First-principles data

| Crystal | Symmetry | Functional | Result |
|---|---|---|---|
| La₄Cu₃Au | Pmm2, no. 25 | r²SCAN | plasma frequency 3.07 eV; rms Fermi velocity 3.53 ×10⁵ m/s; resistivity times mean free path 20.1 ×10⁻¹⁶ Ω m²; lowest plasma frequency 2.78 eV; highest plasma frequency 3.24 eV; resistivity times mean free path along best axis 17.3 ×10⁻¹⁶ Ω m² |
| LaCo₃CuC | P6/mmm, no. 191 | r²SCAN | magnetisation 0.047 T; spin polarisation at Fermi level -18 % |